Calculated properties

formula, case, theory, remark, O 1s BE shift vs. mean O BE of the defect-free film [eV]
amorphous InGaZnO4, "O atom (neighbours Ga at 1.98 Å (which has 4 O), In at 2.10 Å (5 O), Zn at 2.14 Å (4 O), In at 2.18 Å (5 O); 2.45 Å from the defect) at interstitial H (charge -1; as H on metal; nearest metals Zn at 1.7 Å, Ga at 1.8 Å, Zn at 2.7 Å, Ga at 2.9 Å and Zn at 3.0 Å)", HSE06 ΔSCF on r2SCAN geometries, "not checked against measurements; a learned potential made the glass; usually not the lowest form at this charge; without the cell's charged background, about 0.2 eV higher per unit of positive charge", -0.12